First-principles data

Q: What does DFT-PBE give for Co2AgPd in P-6m2, no. 187 (2 + 2 superlattice)?
A: The density of states N(E) averaged over approximately E_F ± 0.4 eV is 1.136 states/eV per atom, the spin polarisation in the vicinity of the Fermi level is -73.44 % and the largest single-site spin moment (m_max) is 1.949 Bohr magnetons.

Task: estimate the DFT (r2SCAN) result for MoWGe2Si2 in Amm2 (1 + 1 superlattice).
Answer: density of states N(E) averaged over approximately E_F ± 0.4 eV 0.138 states/eV per atom

Task: estimate the DFT-PBEsol result for Zr2NbNiSi4 in Pm, no. 6.
Answer: density of states N(E) averaged over approximately E_F ± 0.4 eV 0.468 states/eV per atom

Task: estimate the PW91 result for Co2AgCuSn4 in P2/m, no. 10.
Answer: density of states N(E) averaged over approximately E_F ± 0.4 eV 0.622 states/eV per atom

Task: estimate the DFT-PBE result for MoWN2 in P-3m1, no. 164 (3 + 3 superlattice).
Answer: density of states N(E) averaged over approximately E_F ± 0.4 eV 0.462 states/eV per atom

Task: estimate the SCAN result for Th2SiGeTe2 in P4/nmm (2 + 2 superlattice) (remark: doubtful).
Answer: density of states N(E) averaged over approximately E_F ± 0.4 eV 0.221 states/eV per atom

Task: estimate the DFT (LDA) result for TiSnSe2S2 in P3m1, no. 156 (4 + 4 superlattice).
Answer: density of states N(E) averaged over approximately E_F ± 0.4 eV 0.251 states/eV per atom

Task: estimate the DFT (LDA) result for WMoCo3Ni3 in P3m1, no. 156 (2 + 2 superlattice).
Answer: density of states N(E) averaged over approximately E_F ± 0.4 eV 0.974 states/eV per atom